Compound  System  Theory  Remark  C44 [GPa]  C55 [GPa]  C66 [GPa]
Ce-alloyed polar Pca2₁ ZrO₂ with Ce on 6.25% of cation sites  Zr₃₀Ce₂O₆₄ SQS (one configuration), (111) film, in-plane strain -2% biaxial, single domain, long axis labelled 1, polarization axis labelled 3 with its sense taken from the fluorite parent  DFT (LDA)  not checked against measurements  85  93  130
polar orthorhombic (Pca21) ZrO2  (111) film at +1% biaxial strain, single domain, axis 1 the long one and 3 along the polarization as counted from fluorite  DFT-PBEsol  not checked against measurements  79  77  114